rev-vdW-DF2 on r²SCAN+rVV10 geometries run on hydrogenated amorphous silicon carbonitride (SiCN:H) with 21% H (modelled as Si46N32C26H28), one Ne atom, at one cell's bottleneck, in a ring of 6 Si, 3 C and 3 N atoms, centred 0.69 Å from the nearest atom of the undisturbed glass, closest contact Ne to H 2.15 Å (remark: not checked against measurements; the glass is a bond-switching model; bonds of the glass change; counted from a lower form of the glass) finished: barrier to diffusion (highest point of the easiest path through the glass, relative to the lowest site) = 2.16 eV
PBE0-D3(BJ) on r²SCAN+rVV10 geometries run on amorphous SiBCN with 8% H (modelled as Si28B24N54C8H10), one CO molecule, at one cell's bottleneck, in a ring of 8 Si, 3 B and 11 N atoms, centred 2 Å from the nearest atom of the undisturbed glass, closest contact O to H 2.20 Å (remark: not checked against measurements; the glass is a bond-switching model; for the intact gas, which may also react with the glass; counted from a lower form of the glass) finished: barrier to diffusion (highest point of the easiest path through the glass, relative to the lowest site) = 1.50 eV
r²SCAN on r²SCAN+rVV10 geometries run on amorphous Al2SiO5, one H2 molecule, at one cell's bottleneck, in a ring of 5 Al, 1 Si and 6 O atoms, centred 1.75 Å from the nearest atom of the undisturbed glass, closest contact H to O 1.90 Å (remark: not checked against measurements; a learned potential made the glass; counted from a lower form of the glass) finished: barrier to diffusion (highest point of the easiest path through the glass, relative to the lowest site) = 1.30 eV